Computed values

(11-20) YInSn surface (P3m1, No. 156), film thickness 11.4 Å; TASK; density of states within about 0.2 eV of the Fermi level 0.494 states/eV per atom
Ru2PtAl3 (Cmmm, No. 65), Ni substitutional on Al (NiAl) (14-fold site), 1 of 12 replaced; DFT (r2SCAN); lattice constant a 4.188 Å; lattice constant b 12.58 Å; lattice constant c 3.048 Å; mean distance from the doped site to its 14 nearest neighbours 2.745 Å; change in volume per atom -0.708 %
InAl5P2As4 (P1); hybrid DFT (HSE06); theoretical widest gap near the Fermi level 2.311 eV; theoretical gap between filled and empty levels 2.311 eV
LaYAsSb (R3m, No. 160), neutral Sb vacancy (VSb), 28-atom supercell; DFT (r2SCAN); density of states within about 0.4 eV of the Fermi level 0.291 states/eV per atom
(11-20) Sr2AuN surface (R-3m, No. 166), film thickness 3.8 Å; HISS; electron affinity 1.6 eV
Sn3Si2 (Imma, No. 74), neutral Sn-on-Si antisite defect (SnSi) (site 1 of 2), 30-atom supercell, Sn-rich conditions; DFT (PBEsol); formation energy 0.1 eV
K4NaAt5 (R-3m); HSEsol; theoretical widest gap near the Fermi level 3.597 eV; theoretical gap between filled and empty levels 3.597 eV
Hf4TaMo3Ge4 (Pm, No. 6); DFT (PBEsol); density of states within about 0.4 eV of the Fermi level 0.366 states/eV per atom; energy of mixing from HfMoGe and HfTaGe in the Pnma structure -21.97 meV/atom
(001) Mg8Ga surface (I4/mmm, No. 139), film thickness 4.4 Å; DFT (PBEsol); work function 3.5 eV
ZrPd5Ag2 (I4/mmm, No. 139); DFT (PBEsol); lowest optical phonon at the zone centre (negative if imaginary) 107.9 cm⁻¹
TaWIr6 (P-6m2, No. 187), neutral H interstitial (H_{i}), 24-atom host supercell, chemical potentials taken from the elemental phases; vdW-DF3-opt2 (remark: doubtful: it includes the strain energy of another functional's geometry); formation energy 0.9 eV
(010) CoCu2Al surface (C2/m, No. 12), film thickness 8.1 Å; DFT (PBEsol); magnetic moment 0.2 μB/atom
(110) Mg5Pd4Sn surface (P4/mmm, No. 123), film thickness 8.8 Å; BEEF-vdW; density of states within about 0.2 eV of the Fermi level 0.375 states/eV per atom
wolframite-type ScNbO4 (P2/c, No. 13); hybrid DFT (HSE06); lattice constant a 4.807 Å; lattice constant b 5.679 Å; lattice constant c 5.083 Å; density 4.833 g/cm³; mean distance to the nearest neighbour 1.935 Å; β of the conventional cell 91.17 °
(110) Cr4Al surface (I4/m, No. 87), film thickness 13.6 Å; HSE03; density of states within about 0.2 eV of the Fermi level 0.428 states/eV per atom
MnCo2Pt5 (Fmm2, No. 42); DFT (PBEsol); density of states within about 0.4 eV of the Fermi level 1.082 states/eV per atom; spin polarisation near the Fermi level -34.21 %; largest spin moment on one atom 3.590 μB
M'-YTaO4 (P2/c), Nb substituting for Y, 1 in 4; DFT (PBEsol); net spin moment of the cell 2 μB; largest spin moment on one atom 0.983 μB
MgHgZnS3 (P3m1, No. 156); DFT (r2SCAN); lattice constant a 3.987 Å; lattice constant c 19.74 Å
Sr2Ga3 (Fdd2), (100) surface, 10.4 Å film; SG4; density of states within about 0.2 eV of the Fermi level 0.494 states/eV per atom
(001) La3NPSb surface (P21/m, No. 11), film thickness 9.2 Å; r²SCAN+SOC; ionization potential 2.9 eV
(010) HgZnS2 surface (Pmc21, No. 26), film thickness 6.9 Å; hybrid DFT (HSE06); mean distance to the nearest neighbour 2.375 Å; distance between the film's outermost nuclei 4.864 Å; shortest distance between two atoms 2.348 Å
CoPdSn2 (P-3m1), (10-10) surface, 3.4 Å film; BLYP; magnetic moment 0.3 μB/atom
PtPd5 (C2/m); EAM (force field); lowest optical phonon at the zone centre (negative if imaginary) 86.41 cm⁻¹
(100) AuAg4In surface (Cmmm, No. 65), film thickness 4.1 Å; hybrid DFT (HSE06); theoretical band gap 0.0 eV